formula & space group & functional & calculated band gap by DD-RSH-CAM [eV] \\
\hline
KBa3(CN2)(N3)F4 & Cmme & DD-RSH-CAM & 6.38 \\